DFT results

Formula  Symmetry  Method  Mass density [g/cm3]  Energy above the convex hull of competing phases [meV atom⁻¹]  Cohesive energy [eV atom⁻¹]
Li4Hf16Pd17Sn17  I-4  r2SCAN meta-GGA  10.24  -4  5.07